First-principles data

A dilute Au dopant in CrB-type niobium monoboride was studied in r2SCAN meta-GGA, where its ΔH_sol(Au on Nb site) equals 3.16 eV, its Nb-site substitutional solution enthalpy of Au at solute saturation equals 3.16 eV, its misfit volume of substitutional gold on the niobium sublattice equals 0.8 Å³ and its binding energy E_bind of the Au–vacancy pair (Au on the Nb sublattice) equals 1.19 eV.